Simulation summary

PET-OMat-S+D3(BJ) (machine-learned potential) predicts that In8PAs7 [R3] (-0.75% uniaxial strain along [1-100]) has a volume of 25.4 Å³ per atom.
GGA-PBEsol predicts that CoPd$_{3}$Si$_{8}$ [No. 65] (remark: doubtful: it includes the strain energy of another functional's geometry) has a formation energy of -0.35 eV per atom.
PET-OMAD-S (machine-learned potential) gives Ca$_{2}$CdCuS$_{4}$ [No. 123] a bulk modulus of 70 GPa.
revTPSS predicts that In$_{2}$O$_{3}$ [No. 60] (remark: doubtful) has a hole mass (harmonic mean over directions) of 2.079 m_e.
GGA-PBE predicts that Mn3PtAu2Sb3 [P3m1] has a density of states within about 0.2 eV of the Fermi level of 0.307 states/eV per atom, a spin polarisation near the Fermi level of 2.79 % and a largest spin moment on one atom of 4.117 μB.
GGA-PBEsol predicts that Sc$_{3}$Al$_{2}$InN$_{6}$ [No. 1] (P1 ordering) has an electron effective mass of 0.49 electron masses.
HSE06@PBE predicts that WMoTe$_{4}$ [No. 187] has a calculated band gap of 1.11 eV.
SevenNet-l3i5+D3(BJ) (machine-learned potential) predicts that TiSn$_{2}$S$_{3}$Se$_{3}$ [No. 156] has an elastic constant C44 of 10.37 GPa.
rVV10 predicts that WReS$_{2}$Te$_{2}$ [No. 156] has a density of 8.709 g/cm³, a mean distance to the nearest neighbour of 2.548 Å, a lattice constant a of 3.375 Å, a lattice constant c of 13.33 Å and a mean distance from the Re site to its 6 nearest neighbours of 2.607 Å.
r²SCAN predicts that Ni$_{6}$GeSi [No. 123] (uniaxial strain ∥ [001]: -1%) (remark: doubtful) has a density of states within about 0.2 eV of the Fermi level of 0.492 states/eV per atom.
TPSS gives TaNbSb$_{2}$O$_{10}$ [No. 6] ((001) biaxial strain, ε$_{∥}$ = +2.4%, ε$_{⊥}$ = 0) a calculated band gap of 0.43 eV.
MACE-MPA-0 (machine-learned potential) gives GeSiN2O [P21] (+1.5% biaxial strain in the (010) plane, other dimensions held) an energy relative to the unstrained cell of 4.449 meV/atom and a mean in-plane stress, positive in tension of 3.627 GPa.
r2SCAN+rVV10 predicts that Ti$_{3}$NbSi$_{2}$Ge$_{2}$ [No. 47] has a volume of 15.6 Å³ per atom.
As measured, unstrained C (diamond, Fd-3m) has a highest zone-centre phonon of 1331 cm⁻¹ (Raman). PET-MAD-S 1.6 (machine-learned potential) gives diamond (C) ((001) biaxial strain, ε$_{∥}$ = +3.6%, ε$_{⊥}$ = 0) (remark: without LO-TO splitting) a highest zone-center phonon of 1225 cm⁻¹.
PBEsol0 gives AlBNSb [No. 187] (remark: doubtful: the run may have ended in a false, metastable or unconverged electronic or spin state) a calculated band gap of 0.00 eV.
GGA-PBEsol gives a nanosheet of WSe$_{2}$ (uniaxial strain of +1.5% in the sheet plane, transverse to the shortest primitive vector) a calculated band gap of 0.00 eV.
GGA-PBEsol gives HfGe$_{3}$Si$_{2}$N$_{8}$ [No. 6] a formation energy of -0.67 eV per atom.
r²SCAN gives In$_{4}$Al$_{2}$P$_{3}$Sb$_{3}$ [No. 156] (uniaxial strain ∥ [0001]: +1.5%) an energy relative to the unstrained cell of 2.115 meV/atom and a uniaxial stress, positive in tension of 1.526 GPa.
MACE-MPA-0+D3(BJ) (machine-learned potential) gives chalcopyrite MgSiN$_{2}$ [No. 122] a volume of 10.5 Å³ per atom.
GGA-PBE predicts that Ba$_{3}$SSe$_{2}$ [No. 187] has an elastic constant C33 of 74.22 GPa and an elastic constant C44 of 21.20 GPa.
GGA-PBEsol gives Li2CoMn3O8 [R3m] a lattice constant a of 5.691 Å, a lattice constant c of 14.10 Å, a density of 4.606 g/cm³, a mean distance to the nearest neighbour of 1.885 Å, a shortest distance from Co to its first shell of neighbours of 1.874 Å and a longest distance from Co to its first shell of neighbours of 1.945 Å.
GGA-PBEsol gives a nanosheet of GaAlTe$_{2}$ (biaxially strained in plane by -1.6%) an energy relative to the unstrained cell of 4.730 meV/atom and a mean in-plane stress, positive in tension of -1.302 N/m.
GGA-PBEsol gives Ba2CaHf3O9 [P-3m1] (remark: doubtful) a hole mass (harmonic mean over directions) of 1.258 m_e.
GGA-PBEsol gives In$_{2}$PAs [No. 115] (sheared by +4.5% between the [110] and [001] axes) an energy relative to the unstrained cell of 6.279 meV/atom and a shear stress of 1.682 GPa.